Compound, Symmetry, Case, Method, Remark, Principal ²⁷Al hyperfine coupling of smallest magnitude [MHz], Intermediate-magnitude principal component of A(²⁷Al) [MHz], Aluminum-27 A-tensor principal value with the largest magnitude [MHz]
alpha-alumina, R-3c, "Ga_Al–H_i center, charge 0, spin 1/2, about C3 symmetry, nucleus: Al with 6 O at 1.85 to 1.98 Å, 3.67 Å from the atom with the most spin, mean of 3 alike, the lower in isotropic coupling's size of 2 such", HSE, this charge is never the stable one; the isotropic part lacks core polarization, 1.36, 1.59, 3.18
aluminum nitride, -, "Ga_Al–Li_Al center, charge +1, spin 3/2, about Cs symmetry, nucleus: Al with 4 N at 1.87 to 1.89 Å, 1.89 Å from the atom with the most spin, mean of 2 alike", HSE, the isotropic part lacks core polarization, -7.98, -9.08, -9.24